DFT results

crystal, space group, case, method, a-axis length [Å], b lattice parameter [Å], lattice constant c [Å], density ρ [g/cm³], mean distance to the closest neighbouring atom [Å], minimum distance from Pt to its nearest neighbors [Å]
W2IrPt, No. 25, -0.75% (100) biaxial strain, r²SCAN, 2.772, 4.437, 4.863, 20.96, 2.730, 2.731